DFT results

formula & space group & system & theory & remark & surface formation energy [J m⁻²] \\
\hline
Mn2Co4B3 & Pmma & (211) surface & r²SCAN & - & 2.68 \\
ZrTiVCrGe2 & P21/m & (10-1) surface & r²SCAN & - & 2.09 \\
BeW2N4 & R3m & (0001) surface & r²SCAN & may be polar & 1.87 \\
(010) Rb3Mg4Ga4NOF24 surface & Cm & - & r²SCAN & - & 0.73 \\
(100) Ga2V5S8 surface & P1 & - & r²SCAN & - & 0.71 \\
(111) ZrNb3Mn4Sb4 surface & P-43m & - & GGA-PBEsol & - & 1.76 \\
(010) Ti3SiO surface & Cmcm & - & r²SCAN & - & 2.03 \\
LaYMn2As2Te2 & Pmm2 & (103) surface & r²SCAN+rVV10 & may be polar & 1.06 \\